Calculated properties

With DFT-r2SCAN, we obtain for a Ca–Al defect pair (CaHf–AlHf) in monoclinic hafnia (defect charge of -3) an O Bader charge averaged over 2 atoms located 3.1 Å from the center of the defect of -1.31 e, a net Bader charge of one oxygen atom located 3.2 Å from the center of the defect, for the lower-valued of 2 kinds of site there of -1.41 e, a partial charge q from Bader analysis of one O atom 3.2 Å away from the defect center, the higher in signed value of 2 types there of -1.29 e, a QTAIM charge of a single O atom 3.4 Å away from the defect centre of -1.30 e, a QTAIM charge of a single O atom 3.5 Å away from the defect centre of -1.43 e and a net Bader charge of one oxygen atom located 3.9 Å from the center of the defect, for the lower-valued of 2 kinds of site there of -1.41 e.